Task: estimate the r2SCAN+rVV10 result for Ag₂SnTe₃ in Cmc2₁.
Answer: K0 43 GPa

Q: What does r2SCAN give for BaSn₂O₃ in Pnna?
A: The electron density-of-states effective mass is 2.5 m_e, the effective density of states for electrons at room temperature is 1e+20 cm^-3, the energy distance from the lowest conduction band to the next is 0.00 eV, the mh is 0.60 m_e, the hole DOS mass mdh is 1.1 m_e and the valence-band effective DOS at room temperature is 2.9e+19 cm^-3.

Q: What does r2SCAN give for Pt₉CuSb₂ in P4/mmm?
A: The 5d-projected local density of states at the Fermi level per eV per platinum atom is 0.60, the 3d-projected local density of states at the Fermi level per eV per copper atom is 0.14, the 5s-projected local density of states at the Fermi level per eV per antimony atom is 0.007 and the 5p-projected local density of states at the Fermi level per eV per antimony atom is 0.085.

Q: What does r2SCAN+rVV10 give for Y₄BeI₅ in C2/m?
A: The unscreened Drude plasma energy is 1.46 eV, the smallest eigenvalue of the unscreened plasma frequency tensor is 0.90 eV, the energy of the lowest plasmon mode is 1.44 eV, the above-plasmon transparency window width is 0.00 eV, the solar absorptance αs (opaque) is 73 % and the luminous transmittance of a 10 nm thick film is 64 %.

Task: estimate the r2SCAN+rVV10 result for PaZrI₆ in P-31m.
Answer: distance to the convex hull 0.0 meV atom⁻¹, cohesive energy per atom 3.81 eV per atom, mass density 5.46 g/cm3 and formation energy E_f calculated with spin–orbit coupling (SOC) -1.096 eV per atom

Task: estimate the r2SCAN+rVV10 result for C6H10N2S2 in C2/c.
Answer: elastic constant C44 5.9 GPa, elastic constant C55 11.1 GPa, elastic constant C66 6.7 GPa, elastic constant C15 -4.6 GPa, elastic constant C25 -1.1 GPa and elastic constant C35 -2.7 GPa

Task: estimate the r2SCAN+rVV10 result for RbPBr₃ in P-1.
Answer: ΔEf -0.96 eV per atom

Task: estimate the r2SCAN+rVV10 shifted to the HSE06 gap result for C₁₆H₁₄N₂OS₂ in C2.
Answer: refractive index at 589 nm for light polarized along b 1.88, refractive index at 589 nm for light polarized at 7° to a 1.92 and index of refraction at 589 nm almost perpendicular to the ab-plane 2.55

Q: What does r2SCAN+rVV10 shifted to the HSE06 gap give for C₁₁H₁₅CuN₃O₅ in P-1?
A: The refractive index at 589 nm for light polarized at 34° to a is 1.52, the 589 nm refractive index along an indicatrix axis inclined at 55° to b is 1.79 and the refractive index (589 nm, 32° from c) is 1.95.

Task: estimate the r2SCAN+rVV10 result for CsScGeSe₃ in P2₁/m.
Answer: ⟨V_Bader⟩(Cs) 36.7 Å³, ⟨V_Bader⟩(Sc) 10.7 Å³, ⟨V_Bader⟩(Ge) 19.0 Å³ and ⟨V_Bader⟩(Se) 35.4 Å³

Task: estimate the r2SCAN result for LaAl₃ in P6₃/mmc.
Answer: absorption cross section per particle volume (C_abs/V) for a small sphere immersed in water, 400 to 700 nm 12 μm²/μm³ and absorption cross section per particle volume (C_abs/V) for a small sphere immersed in water, 700 to 1350 nm 3.1 μm²/μm³

Q: What does r2SCAN give for ordered Ba₀.₇₅Ca₀.₂₅Zn₂ in P3m1?
A: The principal component of the electric field gradient at the calcium site is -0.01 ×10²¹ V/m².